[DFT (PBEsol)] CuAl2 (copper dialuminide) (I4/mcm, No. 140), chemical (antisite) disorder, long-range order parameter 0.89, where 1 is ordered and 0 random: typical nearest-neighbor distance d(Cu–Cu) = 2.40 angstrom, typical interatomic distance from copper to the closest aluminum atom = 2.52 angstrom, typical nearest-neighbor distance d(Al–Al) = 2.70 angstrom
[DFT (PBEsol)] RuAl (ruthenium aluminide) (Pm-3m, No. 221), randomly distributed substitutional Cu on Ru sites, 6.1 per 100 lattice sites, or 12% of the Ru sites: typical nearest-neighbor distance d(Cu–Cu) = 3.81 angstrom, typical interatomic distance from copper to the closest ruthenium atom = 2.88 angstrom, typical interatomic distance from copper to the closest aluminum atom = 2.59 angstrom, typical nearest-neighbor distance d(Ru–Ru) = 2.96 angstrom, typical interatomic distance from ruthenium to the closest aluminum atom = 2.54 angstrom, typical nearest-neighbor distance d(Al–Al) = 2.91 angstrom